optB88-vdW run on HfGeO4 (Cmmm), (100) surface, 9.8 Å film finished: ionisation energy = 7.89 eV
DFT (PBEsol) run on Cu₂CdSnTe₄ (Fmm2) finished: atomic volume = 29.5 A^3/atom
DFT-LDA run on NbMo₃S₄Se₄ (Pm), antimony replacing selenium (site 1 of 4), doped with 25% antimony finished: DOS within ~0.4 eV of E_F = 0.277 states/eV per atom
PBE+D3(BJ) run on Ba2CuO3 (Immm) finished: DOS within ~0.2 eV of E_F = 0.117 states/eV per atom
r2SCAN meta-GGA run on Al3P2As (P3m1), (11-20) surface, 7.8 Å film (remark: doubtful: it includes the strain energy of another functional's geometry) finished: E_surf = 0.96 J/m^2
DFT (PBE) run on TiCu (P-6m2), (11-20) face, 6.8 Å thick finished: workfunction = 3.55 eV
RPBE run on Hf2CSn MAX phase (P63/mmc), Pb substituting for Sn, 25% Pb finished: DOS within ~0.4 eV of E_F = 0.359 states/eV per atom
r2SCAN meta-GGA run on ordered Hf₀.₅Zr₀.₅N (Pmmn) finished: DOS within ~0.2 eV of E_F = 0.226 states/eV per atom
DFT-LDA run on Sn₂GeSSe₅ (P1), neutral interstitial copper, pure-element reservoirs, 36-atom supercell finished: formation enthalpy = -0.18 eV
HSE06 hybrid DFT run on AlBN₂ (Pmc2₁), (010) face, 15.0 Å thick finished: conduction band minimum below the vacuum level = 2.87 eV
MACE-MPA-0 (machine-learned potential) run on ordered MgS₀.₈Te₀.₂ (R-3m) finished: second-order elastic constant C44 = 39.39 GPa
HSE03 run on antifluorite Li2S (Fm-3m), (111) surface, 13.2 Å film finished: calculated band gap = 4.20 eV